{"formula": "Fe3 Mn1", "sg": "No. 187", "xc": "GGA-PBEsol", "formation energy [eV per atom]": 0.0}
{"formula": "Ga6Se7", "sg": "P21/m", "xc": "LDA", "remark": "doubtful: it includes the strain energy of another functional's geometry", "formation energy [eV per atom]": -0.4}
{"formula": "O2 V1", "sg": "No. 14", "xc": "GGA-PBEsol", "remark": "doubtful: it includes the strain energy of another functional's geometry", "formation energy [eV per atom]": -2.6, "observed": "formation enthalpy = -2.4653 eV/atom (alpha, 298 K)"}
{"formula": "CuP2SbSe6", "sg": "C2", "xc": "PBEsol+D3", "remark": "doubtful: it includes the strain energy of another functional's geometry", "formation energy [eV per atom]": -0.1}
{"formula": "Hf3 Se8 Si1", "sg": "No. 12", "xc": "PET-MAD-S 1.6 (machine-learned potential)", "formation energy [eV per atom]": -1.1}
{"formula": "Cd4SnSeTe4", "sg": "R3m", "xc": "GGA-PBEsol", "formation energy [eV per atom]": -0.3}
{"formula": "C1 Ge2 O6", "sg": "No. 21", "xc": "LDA", "remark": "doubtful: it includes the strain energy of another functional's geometry", "formation energy [eV per atom]": -1.5}
{"formula": "Nb2 O6 W1", "sg": "No. 136", "xc": "LDA", "remark": "doubtful: it includes the strain energy of another functional's geometry", "formation energy [eV per atom]": -2.8}
{"formula": "In1 N2 Sc1", "sg": "No. 166", "xc": "PET-OMat-S (machine-learned potential)", "formation energy [eV per atom]": -0.8}
{"formula": "As1 Lu1 O6 Pb2", "sg": "No. 123", "xc": "r²SCAN", "remark": "doubtful: it includes the strain energy of another functional's geometry", "formation energy [eV per atom]": -1.7}
{"formula": "Ge1 Si1", "sg": "No. 156", "xc": "MACE-MPA-0 (machine-learned potential)", "formation energy [eV per atom]": 0.0}
{"formula": "C1 N1 Nb1 Ta1", "sg": "No. 156", "xc": "revPBE", "formation energy [eV per atom]": -0.4}
{"formula": "Co2 Pd1 Si6", "sg": "No. 164", "xc": "GGA-PBE", "remark": "doubtful: it includes the strain energy of another functional's geometry", "formation energy [eV per atom]": -0.4}
{"formula": "cubic CoGe", "xc": "GGA-PBEsol", "remark": "doubtful: it includes the strain energy of another functional's geometry", "formation energy [eV per atom]": -0.3}
{"formula": "Ge1 O8 Si2 Sn1", "sg": "No. 38", "xc": "r²SCAN", "remark": "doubtful: it includes the strain energy of another functional's geometry", "formation energy [eV per atom]": -2.2}
{"formula": "Ga4 Se1 Te5", "sg": "No. 166", "xc": "MACE-MPA-0 (machine-learned potential)", "remark": "doubtful: it includes the strain energy of another functional's geometry", "formation energy [eV per atom]": -0.2}
{"formula": "Cd1 Hg2 S1 Te2", "sg": "No. 44", "xc": "RPBE+D3", "remark": "doubtful: it includes the strain energy of another functional's geometry", "formation energy [eV per atom]": -0.2}
{"formula": "C1 N1 Si1 Zr1", "sg": "No. 123", "xc": "GGA-PBE", "formation energy [eV per atom]": -0.3}
{"formula": "HfMo3S8", "sg": "P-6m2", "xc": "SevenNet-0 (machine-learned potential)", "remark": "doubtful: it includes the strain energy of another functional's geometry", "formation energy [eV per atom]": -1.0}
{"formula": "GeBi2Sb2Se7", "sg": "P3m1", "xc": "vdW-DF-cx", "remark": "doubtful: it includes the strain energy of another functional's geometry", "formation energy [eV per atom]": -0.4}
{"formula": "In1 N2 Y1", "sg": "No. 123", "xc": "LDA", "formation energy [eV per atom]": -1.2}
{"formula": "As1 Cd1 K4 P1", "sg": "No. 160", "xc": "PET-OMat-S+D3(BJ) (machine-learned potential)", "formation energy [eV per atom]": -0.4}
{"formula": "Al1 In1 N2", "sg": "No. 8", "xc": "PET-OMAD-S (machine-learned potential)", "formation energy [eV per atom]": -0.7}
{"formula": "N5 Nb3 Zr2", "sg": "No. 139", "xc": "GGA-PBE", "remark": "doubtful: it includes the strain energy of another functional's geometry", "formation energy [eV per atom]": -1.3}
{"formula": "Ga2AlN2Sb", "sg": "P3m1", "xc": "GGA-PBEsol", "formation energy [eV per atom]": -0.5}
{"formula": "Ge2 O12 Si1 Sn3", "sg": "No. 3", "xc": "MACE-MPA-0 (machine-learned potential)", "formation energy [eV per atom]": -1.8}
{"formula": "Ag2 Al1 Co1", "sg": "No. 166", "xc": "GGA-PBEsol", "formation energy [eV per atom]": 0.2}
{"formula": "Ir1 O4 Ta1", "sg": "No. 47", "xc": "GGA-PBEsol", "formation energy [eV per atom]": -1.8}
{"formula": "In1 Li2 Pd1", "sg": "No. 216", "xc": "GGA-PBEsol", "formation energy [eV per atom]": -0.5}
{"formula": "Mo2 S8 V1 W1", "sg": "No. 25", "xc": "PET-OMat-S (machine-learned potential)", "remark": "doubtful: it includes the strain energy of another functional's geometry", "formation energy [eV per atom]": -0.9}
{"formula": "MgZnAl4S8", "sg": "F-43m", "xc": "GGA-PBEsol", "formation energy [eV per atom]": -1.1}
{"formula": "In1 N4 Sc2 Y1", "sg": "No. 12", "xc": "GGA-PBEsol", "formation energy [eV per atom]": -1.4}